Simulation summary

GGA-PBEsol gives monoclinic GaIn3P3As in Cm a lowest ω_opt(Γ) (< 0 if imaginary) of 46.91 cm⁻¹.

r²SCAN gives trigonal GaTaHfC in P-3m1 (biaxial ε∥ = -1%, (11-20) plane) a cell volume per atom of 15 Å3/atom.

HSE predicts that tetragonal GaNiPd2 in P4/mmm has a cell volume per atom of 14 Å3/atom.

HSE gives tetragonal GaZnSrGe2 in I-4m2 (remark: without LO-TO splitting) a highest optical phonon frequency at Γ of 224 cm⁻¹.